Computed values

Task: estimate the DFT (PBEsol) result for WAlS4 (space group C2/m).
Answer: density of states within about 0.4 eV of the Fermi level 0.190 states/eV per atom

Q: What does hybrid DFT (HSE06) give for Y3Pt3Sn (space group Cmcm)?
A: The density of states within about 0.4 eV of the Fermi level is 0.503 states/eV per atom.

Q: What does r2SCAN-L give for W4PtGaS8 (tungsten platinum gallium sulfide) (space group No. 216) (remark: doubtful: the average over energy may be far from the value at the Fermi level itself, and can even change the other way)?
A: The density of states within about 0.4 eV of the Fermi level is 0.451 states/eV per atom.

Task: estimate the DFT (r2SCAN) result for TaCo4Ge6 (tantalum cobalt germanide) (space group No. 121) (remark: doubtful: the average over energy may be far from the value at the Fermi level itself, and can even change the other way).
Answer: density of states within about 0.4 eV of the Fermi level 0.495 states/eV per atom

Task: estimate the DFT (PBEsol) result for Pt3Ge (platinum germanide) (space group No. 140) (at 9 GPa) (remark: doubtful: the average over energy may be far from the value at the Fermi level itself, and can even change the other way).
Answer: density of states within about 0.4 eV of the Fermi level 0.345 states/eV per atom

Q: What does hybrid DFT (HSE06) give for the Np-Al-Ga compound NpAlGa (space group No. 191) (+3.6% biaxial strain in the (0001) plane)?
A: The density of states within about 0.4 eV of the Fermi level is 0.442 states/eV per atom, the spin polarisation near the Fermi level is 15.27 % and the largest spin moment on one atom is 4.283 μB.

Q: What does hybrid DFT (HSE06) give for Pb3Si13 (lead silicide) (space group No. 160)?
A: The density of states within about 0.4 eV of the Fermi level is 0.086 states/eV per atom.

Task: estimate the hybrid DFT (HSE06) result for Sc6P2SbAs3 (space group No. 8).
Answer: density of states within about 0.4 eV of the Fermi level 0.114 states/eV per atom

Q: What does DFT (PBEsol) give for ordered SnSi2.5Ge0.5C3 (space group No. 160)?
A: The density of states within about 0.4 eV of the Fermi level is 0.107 states/eV per atom.

Q: What does r2SCAN+D3(BJ) give for Nb2WTiO8 (niobium tungsten titanium oxide) (space group No. 65)?
A: The density of states within about 0.4 eV of the Fermi level is 0.371 states/eV per atom.

Task: estimate the DFT (PBEsol) result for the Mo-Fe-Ir-Pb compound MoFeIrPb (space group No. 160).
Answer: density of states within about 0.4 eV of the Fermi level 1.097 states/eV per atom and largest spin moment on one atom 2.704 μB

Q: What does r2SCAN+rVV10 give for Y8C2BiPb3 (space group Amm2) (+0.8% biaxial strain in the (001) plane)?
A: The density of states within about 0.4 eV of the Fermi level is 0.429 states/eV per atom.

Q: What does DFT (r2SCAN) give for Y4In2O (yttrium indium oxide) (space group No. 11) (+2% biaxial strain in the (001) plane)?
A: The density of states within about 0.4 eV of the Fermi level is 0.530 states/eV per atom, the energy relative to the unstrained cell is 5.073 meV/atom and the mean in-plane stress, positive in tension is 1.487 GPa.

Q: What does DFT (PBEsol) give for Ti7Mo6 (space group R-3m) (+1.5% biaxial strain in the (0001) plane, other dimensions held)?
A: The density of states within about 0.4 eV of the Fermi level is 1.145 states/eV per atom, the energy relative to the unstrained cell is 8.826 meV/atom and the mean in-plane stress, positive in tension is 6.030 GPa.

Task: estimate the optB88-vdW result for Sr3TiAl2O9 (strontium titanium aluminum oxide) (space group No. 164).
Answer: density of states within about 0.4 eV of the Fermi level 0.554 states/eV per atom

Task: estimate the hybrid DFT (HSE06) result for the Ni-Au-Cu-In compound Ni2AuCuIn8 (space group No. 89).
Answer: density of states within about 0.4 eV of the Fermi level 0.372 states/eV per atom

Task: estimate the DFT (r2SCAN) result for PdGe2 (space group Cmce) (+4.5% uniaxial strain along [001]).
Answer: density of states within about 0.4 eV of the Fermi level 0.353 states/eV per atom, energy relative to the unstrained cell 12.78 meV/atom and uniaxial stress, positive in tension 5.010 GPa

Task: estimate the OFR2 result for TaPt6Ga (space group Amm2).
Answer: density of states within about 0.4 eV of the Fermi level 0.316 states/eV per atom

Task: estimate the DFT-LDA result for ordered Ta0.5Nb0.5BiP (space group No. 6).
Answer: density of states within about 0.4 eV of the Fermi level 0.469 states/eV per atom

Q: What does DFT (PBEsol) give for Ta2NbC3 (space group Cmmm)?
A: The density of states within about 0.4 eV of the Fermi level is 0.316 states/eV per atom and the energy relative to the Cmcm order is 0.179 meV/atom.

Q: What does hybrid DFT (HSE06) give for CrZn12 (space group Im-3) (remark: not the ground state)?
A: The density of states within about 0.4 eV of the Fermi level is 0.287 states/eV per atom, the spin polarisation near the Fermi level is 2.19 % and the largest spin moment on one atom is 3.767 μB.

Q: What does rVV10 give for the Ir-Co-Ni compound IrCo3Ni (space group No. 44) (+1% biaxial strain in the (010) plane)?
A: The density of states within about 0.4 eV of the Fermi level is 1.393 states/eV per atom, the largest spin moment on one atom is 1.715 μB, the energy relative to the unstrained cell is 2.180 meV/atom and the mean in-plane stress, positive in tension is 2.812 GPa.

Q: What does optB88-vdW give for Ni4Au2CuAgPb8 (space group No. 12)?
A: The density of states within about 0.4 eV of the Fermi level is 0.550 states/eV per atom.

Task: estimate the DFT (PBEsol) result for the Zr-Mn-Rh compound Zr2MnRh (space group No. 65).
Answer: density of states within about 0.4 eV of the Fermi level 0.604 states/eV per atom and energy relative to the P4/mmm order with 33% unlike pairs 24.91 meV/atom

Q: What does DFT (r2SCAN) give for SiCoGe (space group No. 62) (+2% uniaxial strain along [010])?
A: The density of states within about 0.4 eV of the Fermi level is 0.583 states/eV per atom, the energy relative to the unstrained cell is 3.210 meV/atom and the uniaxial stress, positive in tension is 3.632 GPa.

Task: estimate the GAM result for the Zr-Sc-Pt-Pd compound Zr3ScPt4Pd8 (space group No. 139).
Answer: density of states within about 0.4 eV of the Fermi level 0.149 states/eV per atom

Task: estimate the DFT-LDA result for CuGa2Te4 (space group Ama2).
Answer: density of states within about 0.4 eV of the Fermi level 0.377 states/eV per atom

Task: estimate the TM result for PbMn2N3 (lead manganese nitride) (space group No. 63).
Answer: density of states within about 0.4 eV of the Fermi level 0.607 states/eV per atom

Task: estimate the r2SCAN-L result for Sr4Pd8Bi3Sb (strontium palladium bismuth antimonide) (space group No. 42) (+1.5% biaxial strain in the (010) plane).
Answer: density of states within about 0.4 eV of the Fermi level 0.463 states/eV per atom

Task: estimate the DFT (r2SCAN) result for the La-Cu-Ag compound La8Cu2Ag (space group No. 12) (-2.4% biaxial strain in the (010) plane).
Answer: density of states within about 0.4 eV of the Fermi level 0.987 states/eV per atom, energy relative to the unstrained cell 7.189 meV/atom and mean in-plane stress, positive in tension -1.496 GPa

Q: What does DFT (r2SCAN) give for Cr4AgZnSe8 (chromium silver zinc selenide) (space group No. 216)?
A: The density of states within about 0.4 eV of the Fermi level is 0.305 states/eV per atom, the spin polarisation near the Fermi level is 48.88 %, the shear modulus (Hill average) is 21.96 GPa, the Young's modulus (Hill average) is 60.03 GPa, the elastic constant C11 is 99.86 GPa and the elastic constant C12 is 62.57 GPa.

Task: estimate the r2SCAN+D3(BJ) result for ordered PtS0.2Se1.6Te0.2 (space group No. 156).
Answer: density of states within about 0.4 eV of the Fermi level 0.244 states/eV per atom